Computed values

A gain peak (mostly the symmetric C-H stretch of CH3 bonded to N) in the infrared difference spectrum (after less before, reacting groups only, field normal to the surface, 20 cm-1 line width) of the step O-SiMe3* + SiH(NMe2)3 → O-SiH(NMe2)2* + SiMe3(NMe2) (earlier: SiMe3(NMe2) binds at O-H and loses NMe2 as HNMe2) on α-cristobalite SiO2(101) with 4.9 single silanols per nm² (1.6 nm² cell) was studied in r2SCAN+rVV10 (remark: such values missed their lab check in r2SCAN+rVV10; the product may have lower forms), where its harm. freq. equals 2972 cm-1. Within PBEsol, the band of the Ge-Si stretch of SiH2 bonded to C and Ge (one mode per cell) at the reacting site after the step SiH3CH3(g) → SiH2CH3* + H* (at two bonded surface atoms (bare Ge and bare Ge)) on otherwise H-passivated (110) surface of Si (1.3 nm² cell) (remark: the product may have lower forms; less sure, as it couples to atoms that were held) is found to have a harm. freq. of 329 cm-1.